Simulation summary

intermetallic AgAuAl in I4mm, tetragonal | r2SCAN meta-GGA | resistivity times mean free path along worst axis 15.8 ×10⁻¹⁶ Ω m²
intermetallic Mg4PdPt in C2/m, monoclinic | r2SCAN meta-GGA | width of hyperbolic range 0.00 eV | mean interband ε2 from 800 to 2500 nm 24
K3H2At3 in P-1 | r2SCAN+SOC | valence spin splitting 0.00 meV | valence spin splitting coefficient α 0.00 eV Å | conduction spin splitting 0.00 meV | conduction spin splitting coefficient α 0.00 eV Å
intermetallic Sc7Bi in Fm-3m, cubic | r2SCAN meta-GGA | magnetisation 0.18 T | spin polarisation at Fermi level 13 %
intermetallic V2Rh3Ir3 in Pmmm, orthorhombic | r2SCAN meta-GGA | electrons per atom (filled shells, V 3d) 3.8 | band centre from the Fermi level (filled shells, V 3d) -2.61 eV | electrons per atom (filled shells, Rh 4d) 8.2 | band centre from the Fermi level (filled shells, Rh 4d) -3.36 eV | electrons per atom (filled shells, Ir 5d) 7.9 | band centre from the Fermi level (filled shells, Ir 5d) -3.66 eV
Mn6O7F5 in C2, monoclinic | r2SCAN+U | volume 10.7 Å³/atom
potassium copper chromium chloride KCuCrCl6 in C2, monoclinic | r2SCAN+U+rVV10 | mean spins with what they induce (Cu) 1 μB | mean spins with what they induce (Cr) 3 μB
C14H16O2 in P-1, triclinic | r2SCAN+rVV10 | electron density of states mass 7.5 m_e | effective density of conduction states at 300 K 5.1e+20 per cm³ | distance to the next conduction band 0.01 eV | hole mass 9.0 m_e | hole density of states mass 8.5 m_e | effective density of valence states at 300 K 6.2e+20 per cm³